1. Ge-doped polar orthorhombic (Pca2_1) Hf0.5Zr0.5O2 with Ge on 3.12% of the cation sites and uncompensated vacancies on 1.56% of the O sites, cell and ions relaxed to zero stress, single Zr16Hf15GeO63 SQS cell, single-domain state, 1 along the long axis, 3 along P measured from the fluorite phase: r2SCAN+rVV10 (remark: not checked against measurements) elastic stiffness coefficient c44 (Voigt notation) 89 GPa, elastic stiffness coefficient c55 (Voigt notation) 87 GPa, elastic stiffness coefficient c66 (Voigt notation) 121 GPa
2. polar orthorhombic (Pca21) HfO2 with In on 12.5% of the cation sites and Nb on 12.5% of the cation sites, stress-free, one quasi-random Hf24In4Nb4O64 cell, single domain, axis 1 the long one and 3 along the polarization as counted from fluorite: r²SCAN (remark: not checked against measurements) elastic stiffness coefficient c44 (Voigt notation) 89 GPa, elastic stiffness coefficient c55 (Voigt notation) 78 GPa, elastic stiffness coefficient c66 (Voigt notation) 120 GPa